Hf4PtSi5 [P21/m]; DFT (r2SCAN); crystal density: 10.47 g/cc; energy relative to competing phases: 74 meV/atom; crystal binding energy relative to isolated atoms: 6.24 eV per atom; density of states at the Fermi level: 0.27 per eV per atom
ScTi3N5 [Pbam]; DFT (r2SCAN); crystal density: 4.66 g/cc; crystal binding energy relative to isolated atoms: 6.42 eV per atom
As2PoSe2 [R-3m]; r2SCAN+D4; crystal density: 6.51 g/cc; energy relative to competing phases: 77 meV/atom; density of states at the Fermi level: 0.03 per eV per atom
alpha-PbO2-type IrO2; r2SCAN+rVV10; crystal density: 11.93 g/cc; crystal binding energy relative to isolated atoms: 5.33 eV per atom; density of states at the Fermi level: 0.664 per eV per atom; vs measured: IrO2 (tetragonal, P42/mnm): density 11.7 g/cm³ (298 K), cohesive energy 4.6736 eV per atom (0 K)
tetragonal GaCrGe [P4/nmm]; DFT (r2SCAN); crystal density: 6.73 g/cc; crystal binding energy relative to isolated atoms: 3.44 eV per atom; density of states at the Fermi level: 0.323 per eV per atom
orthorhombic Nb5B3 [Pnma]; DFT (r2SCAN); crystal density: 7.87 g/cc; energy relative to competing phases: 35 meV/atom; crystal binding energy relative to isolated atoms: 6.98 eV per atom; density of states at the Fermi level: 0.34 per eV per atom
monoclinic TiAl2O5 [C2/c]; DFT (r2SCAN); crystal density: 4.11 g/cc; crystal binding energy relative to isolated atoms: 6.55 eV per atom; vs measured: TiAl2O5 (Cmcm): density 3.73 g/cm³ (theoretical (X-ray) density)
orthorhombic WAl2O5 [Pnnm]; DFT (r2SCAN); crystal density: 5.59 g/cc; energy relative to competing phases: 90 meV/atom; crystal binding energy relative to isolated atoms: 6.44 eV per atom